Computed values

[Ti(C6H7O7)(OH)(H2O)3]2+ in water, distorted octahedral, singlet, ligand bound by 1 alcohol O and 1 carboxyl O, protonated at carboxyl O ×3; ligand, in any protonation state: citrate by B3LYP-D4/C-PCM with no outer waters -> highest harmonic wavenumber 3804 cm-1